Simulation summary

- polar o-ZrO₂ co-doped with cation-site La (12.5%) and anion-site F (6.25%), stress-free, one quasi-random Zr28La4O60F4 cell: r2SCAN (remark: not checked against measurements) BH 180 GPa, polycrystalline shear modulus in the Hill approximation 87 GPa
- polar orthorhombic (space group No. 29, Pca2_1) Hf₀.₅Zr₀.₅O₂ containing W on 6.25% of cation sites and compensating cation-site vacancies on 3.12% of cation sites, stress-free, one quasi-random Zr15Hf14W2O64 cell: r2SCAN (remark: not checked against measurements) BH 161 GPa, polycrystalline shear modulus in the Hill approximation 95 GPa
- P21/c Hf₀.₅Zr₀.₅O₂ with 3.12% of the cations replaced by Gd and 3.12% by Ta, stress-free, one quasi-random Hf15Zr15GdTaO64 cell: r2SCAN+rVV10 (remark: not checked against measurements) BH 174 GPa, polycrystalline shear modulus in the Hill approximation 97 GPa
- polar orthorhombic ZrO₂ whose cation sites are 12.5% La and 6.25% Ce, with 3.12% of the O sites vacant to compensate, stress-free, one quasi-random Zr26La4Ce2O62 cell: HSE06 (remark: not checked against measurements; the polar phase is strongly distorted) BH 188 GPa, polycrystalline shear modulus in the Hill approximation 83 GPa
- polar o-ZrO₂ with 6.25% of the cations replaced by Pr and 1.56% of the O sites left vacant as compensation, stress-free, one quasi-random Zr30Pr2O63 cell: r2SCAN (remark: not checked against measurements) BH 191 GPa, polycrystalline shear modulus in the Hill approximation 95 GPa
- polar o-HfO₂ with 6.25% of the cations replaced by Cd and 3.12% of the O sites left vacant as compensation, stress-free, one quasi-random Hf30Cd2O62 cell: HSE06 (remark: not checked against measurements) BH 207 GPa, polycrystalline shear modulus in the Hill approximation 103 GPa
- polar orthorhombic (Pca21) HfO2 with Gd on 12.5% of the cation sites and Nb on 12.5% of the cation sites, stress-free, one quasi-random Hf24Gd4Nb4O64 cell: r2SCAN+rVV10 (remark: not checked against measurements) BH 199 GPa, polycrystalline shear modulus in the Hill approximation 106 GPa
- polar orthorhombic (Pca21) ZrO2 with Ce on 12.5% of the cation sites, with the dopants filling adjacent cation planes in turn, normal to the polar phase's c axis, stress-free, Zr28Ce4O64 cell: r2SCAN+rVV10 (remark: not checked against measurements) BH 207 GPa, polycrystalline shear modulus in the Hill approximation 99 GPa
- polar orthorhombic HfO₂ whose cation sites are 6.25% Al and 6.25% Sc, with 3.12% of the O sites vacant to compensate, stress-free, one quasi-random Hf28Al2Sc2O62 cell: LDA (remark: not checked against measurements; the polar phase is strongly distorted; uncertain, as one strain is very soft) BH 212 GPa, polycrystalline shear modulus in the Hill approximation 85 GPa
- monoclinic (P21/c) HfO2 with Sc on 9.38% of the cation sites and P on 9.38% of the cation sites, stress-free, one quasi-random Hf26Sc3P3O64 cell: r2SCAN+rVV10 (remark: not checked against measurements) BH 183 GPa, polycrystalline shear modulus in the Hill approximation 81 GPa
- Ba-doped monoclinic Hf₀.₅Zr₀.₅O₂ (P21/c) with Ba on 9.38% of cation sites and charge-compensating vacancies on 4.69% of O sites, stress-free, one quasi-random Zr15Hf14Ba3O61 cell: r2SCAN+rVV10 (remark: not checked against measurements) BH 165 GPa, polycrystalline shear modulus in the Hill approximation 78 GPa
- La-doped monoclinic HfO₂ (P21/c) with La on 12.5% of cation sites and charge-compensating vacancies on 3.12% of O sites, stress-free, one quasi-random Hf28La4O62 cell: r2SCAN+rVV10 (remark: not checked against measurements) BH 179 GPa, polycrystalline shear modulus in the Hill approximation 85 GPa
- t-phase ZrO₂ (P42/nmc) with 9.38% Co (cation-site basis) and 4.69% compensating O vacancies (O-site basis), stress-free, one quasi-random Zr29Co3O61 cell: r2SCAN+rVV10 (remark: not checked against measurements) BH 193 GPa, polycrystalline shear modulus in the Hill approximation 73 GPa
- polar o-Hf₀.₅Zr₀.₅O₂ with 9.38% of the cations replaced by Zn and 4.69% of the O sites left vacant as compensation, stress-free, one quasi-random Zr15Hf14Zn3O61 cell: PBEsol (remark: not checked against measurements) BH 189 GPa, polycrystalline shear modulus in the Hill approximation 82 GPa
- polar o-Hf₀.₅Zr₀.₅O₂ with 12.5% of the cations replaced by Cr and 3.12% of the O sites left vacant as compensation, stress-free, one quasi-random Hf14Zr14Cr4O62 cell: PBEsol (remark: not checked against measurements) BH 187 GPa, polycrystalline shear modulus in the Hill approximation 90 GPa
- polar orthorhombic (Pca21) HfO2 with Sm on 18.8% of the cation sites and compensating vacancies on 4.69% of the O sites, stress-free, one quasi-random Hf26Sm6O61 cell: r2SCAN (remark: not checked against measurements; the polar phase is strongly distorted) BH 201 GPa, polycrystalline shear modulus in the Hill approximation 88 GPa